Simulation summary

MnRhBi3 (Cmmm), (010) surface
functional: r²SCAN+rVV10
WF: 4.04 eV

Co2SiP (P21/c), (100) slab, non-spin-polarized
functional: r²SCAN
specific surface energy: 2.24 J/m²

Mg2ZnTe3 (Cmc21)
functional: HSE06
heat of formation: -0.89 eV atom⁻¹

Cs3NbTeS3 (Pm)
functional: HSE06
calculated minimum vertical gap between the valence and conduction bands: 2.59 eV